Calculated properties

Ta4NiCo (space group I422, no. 97), +1% axial strain in the [001] direction / HSE06 hybrid DFT / V/N: 15.4 Å³/atom
Na2PoI6 (space group I4/m) / DFT (PBEsol) / V/N: 39.8 Å³/atom